crystal & space group & system & method & net magnetic moment μ [μB per atom] \\
\hline
Fe2CoNi & Pmmm & (110) surface, 8.2 Å film & PBEsol & 1.95 \\